A (113)-oriented surface of ordered Ta₁.₅Nb₀.₅Ni in Cmmm (spin polarisation off) was studied in r²SCAN, where its work function equals 4.4 eV.

Within r²SCAN, Ni2Pt in P4/mmm is found to have a density of 14.06 g/cm³, an energy above competing phases of 104 meV/atom, a cohesive energy of 4.99 eV/atom and a states at Fermi level of 1.11 per eV per atom.

A Cl atom occupying a S lattice site in Ag₁₂Ti₅SnS₁₈ in P2₁ was studied in r²SCAN+rVV10, against HSE06's band edges, where its defect's deepest level, from the nearer band edge equals 0.07 eV and its dopant donor level below the conduction-band bottom equals 0.07 eV.

Within r²SCAN, Rb₂Ba₆CuTa₃Nb₆O₃₀ in P2/m is found to have a shear modulus of 48 GPa and a Young's modulus of 121 GPa.

A (111̄)-oriented surface of CoVO₄ in P2/c was studied in r²SCAN+U, where its adsorption energy of H on an anion equals -1.99 eV.

Within r²SCAN+rVV10, a (100)-oriented surface of Cs₂Cd₆S₇ in P4₂nm is found to have an ionization potential of 5.3 eV.

K3IrO5 in Immm was studied in r²SCAN (remark: the magnetic order is undecided), where its net moment equals 0.2 μB per atom.

A (201)-oriented surface of K₂TiS₃ in Cmcm was studied in r²SCAN+rVV10, where its ionization potential equals 4.8 eV.

Within HSE06 with spin-orbit coupling, B₁₄As₃P₁₁ in R3m is found to have an excess of the least direct gap over the band gap by HSE06 with spin-orbit coupling of 2.08 eV and a narrowing of HSE06's band gap by spin-orbit coupling of 0.07 eV.

RuPtZn₆ in Fm3̄m was studied in r²SCAN, where its net moment equals 0.0 μB per atom.

Within r²SCAN, a (110)-oriented surface of Cs₂Au in P4₂/mnm (slab: large) is found to have an adsorption energy of OH by r2SCAN of -1.44 eV.

SrAl₂Te₄ in I422 was studied in r²SCAN+rVV10, where its net moment equals 0.0 μB per atom.